Calculated properties

* Ga2AlP3 in I-4m2, tetragonal, neutral point defect O_i, 30-site supercell, all Δμ = 0 relative to the elemental phases: vdW-DF-C09 (remark: doubtful: it includes the strain energy of another functional's geometry) E_f -1.7 eV
* coloradoite (mercury(II) telluride), neutral point defect V_Te, 32-site supercell, μ_Te at the Te-rich limit: WC (remark: doubtful: it includes the strain energy of another functional's geometry) E_f 3.8 eV
* defect chalcopyrite cadmium aluminum sulfide, neutral point defect V_Al (site 2 of 2), 35-site supercell, all Δμ = 0 relative to the elemental phases: MACE-MPA-0 (machine-learned potential) E_f 6.2 eV
* NaAg2 in Fd-3m, cubic, neutral point defect V_Ag, 24-site supercell, μ_Ag at the Ag-rich limit: PBE E_f 0.7 eV
* CaPbF4 in R-3m, neutral Pb vacancy, under -1% of biaxial strain in the (0001) plane ({111} on the underlying cubic axes), 24-atom cell, from the pure elements: SevenNet-l3i5 (machine-learned potential) E_f 5.2 eV
* ZnGa2S2Se2 in Cmm2, neutral Se vacancy, 28-atom cell, from the pure elements: LDA E_f 2.4 eV
* Ge9Si in R3m, neutral Ge vacancy (site 2 of 9), 30-atom cell, Si-rich: PBEsol (remark: doubtful) E_f 2.4 eV
* ordered In0.5Al1.5O3 in R3, rhombohedral, neutral point defect In_Al (site 2 of 3), 40-site supercell, all Δμ = 0 relative to the elemental phases: PBE+rVV10L (remark: doubtful: it includes the strain energy of another functional's geometry) E_f 4.5 eV
* Ta2VB6 in R-3m, rhombohedral, neutral point defect B_i, 36-site supercell, all Δμ = 0 relative to the elemental phases: r2SCAN+SOC (remark: doubtful: it includes the strain energy of another functional's geometry) E_f 5.7 eV
* ordered Ge0.7Si0.3 in Cm, monoclinic, neutral point defect Ge_i, 30-site supercell, μ_Si at the Si-rich limit: PBE (remark: doubtful: it includes the strain energy of another functional's geometry) E_f 3.5 eV
* β-carborundum, neutral point defect C_i, 54-site supercell, μ_C at the C-rich limit: MACE-MPA-0 (machine-learned potential) E_f 4.9 eV
* Ni3S4 in Fd-3m, neutral Ni vacancy (6-fold site), 28-atom cell, Ni-rich: PBEsol E_f 2.4 eV